DFT results

formula; symmetry; system; theory; remark; E − E(Pmmm ordering) [meV per atom]
tetragonal Cd2 Co3 N2 Ni3; P4mm; -; r2SCAN meta-GGA; doubtful: it includes the strain energy of another functional's geometry; -9.100
orthorhombic Pb3 S1 Se2 Sn1 Te1; Fmmm; -; DFT (PBEsol); -; 5.315
Hf3Ti5N8; P-4m2; -; BLYP; doubtful: it includes the strain energy of another functional's geometry; -2.444
monoclinic ordered Na0.25Rb0.75H; C2; -; revPBE+D3; doubtful: it includes the strain energy of another functional's geometry; -6.365
orthorhombic Co1 Cu1 Fe2; Cmcm; -; BLYP; doubtful: it includes the strain energy of another functional's geometry; -23.36
Fe2PtPd; Cmcm; -; optB88-vdW; doubtful: it includes the strain energy of another functional's geometry; 0.830
monoclinic ordered Sc0.75In0.25N; C2/c; -; SevenNet-l3i5 (machine-learned potential); -; -6.663
orthorhombic Br1 Cd1 Cs1 I2; Pmm2; -; MACE-MPA-0 (machine-learned potential); -; -2.540
tetragonal ordered CsPbCl1.5Br1.5; P-4m2; -; PBE+SOC; doubtful: it includes the strain energy of another functional's geometry; 5.698
orthorhombic C1 N1 Ta2; Pmma; -; PET-OMAD-S (machine-learned potential); -; -30.02
orthorhombic Br1 Cs1 Ge1 I2; Pmm2; -; DFT-LDA; doubtful: it includes the strain energy of another functional's geometry; 13.75
MgAl3B8; Fmmm; -; DFT-LDA; doubtful: it includes the strain energy of another functional's geometry; 3.667
tetragonal Cu1 Ir1 Ni2; P4/mmm; -; DFT (PBEsol); doubtful: it includes the strain energy of another functional's geometry; 74.28
GeHf3O8; Amm2; -; MACE-MPA-0 (machine-learned potential); -; -8.551
orthorhombic Al1 In3 N6 Sc2; Fmmm; Fmmm chemical order, 50% hetero-pairs; PET-MAD-S 1.6 (machine-learned potential); -; -5.659